BaCr(PO4)2 (C2/m)
functional: r2SCAN+U shifted to the HSE06 gap
RI (long-wavelength limit): 1.99
high-frequency dielectric constant ε∞: 3.96
optical constant n at 589 nm: 1.99
Δn (long-wavelength limit): 0.433
birefringence at 589 nm: 0.323
threshold energy for direct absorption of 1 per micrometer: 1.92 eV